Calculated properties

Ti2Nb6Rh (C2/m) by DFT-r2SCAN -> number of 3d electrons per titanium atom in filled states 2.8, Ti 3d-band center vs. EF (occupied states) -1.43 eV, number of 4d electrons per niobium atom in filled states 4.3, Nb 4d-band center vs. EF (occupied states) -1.79 eV, number of 4d electrons per rhodium atom in filled states 8.2, Rh 4d-band center vs. EF (occupied states) -3.22 eV
Rb3CeF7 (Cm, monoclinic) by DFT-r2SCAN -> number of 4p electrons per rubidium atom in filled states 6.0, normalized first moment of the occupied Rb 4p projected density of states about the VBM -6.66 eV, number of 5d electrons per cerium atom in filled states 1.2, normalized first moment of the occupied Ce 5d projected density of states about the VBM -1.72 eV, number of 4f electrons per cerium atom in filled states 0.8, normalized first moment of the occupied Ce 4f projected density of states about the VBM -0.78 eV
Ta2V3W6 (C2/m, monoclinic) by DFT-r2SCAN -> number of 5d electrons per tantalum atom in filled states 4.1, Ta 5d-band center vs. EF (occupied states) -2.05 eV, number of 3d electrons per vanadium atom in filled states 3.9, V 3d-band center vs. EF (occupied states) -1.50 eV, number of 5d electrons per tungsten atom in filled states 5.0, W 5d-band center vs. EF (occupied states) -2.49 eV
EuHf(PO4)2 (C2/m) by DFT-r2SCAN -> number of 3p electrons per phosphorus atom in filled states 1.0, normalized first moment of the occupied P 3p projected density of states about the VBM -9.42 eV, number of 2p electrons per oxygen atom in filled states 4.7, normalized first moment of the occupied O 2p projected density of states about the VBM -7.00 eV